First-principles data

amorphous InGaZnO₄ quenched at 270 K/ps, Ga atom (bonded to 4 O; 3.28 Å from the defect) at an O vacancy holding one H (charge -1; as H on metal; the missing O was bonded to 1 In, 1 Ga and 2 Zn; nearest metals Ga at 1.9 Å, Zn at 2.4 Å, Zn at 2.5 Å, In at 2.9 Å and Ga at 3.4 Å) / HSE06 on r2SCAN geometries (remark: such values missed their lab check; a learned potential made the glass; it may ionize in a larger cell; metals trap two of the electrons, and in HSE06 such forms are almost never as stable as charge +1) / quadrupole coupling C_Q of ⁷¹Ga: -9.5 MHz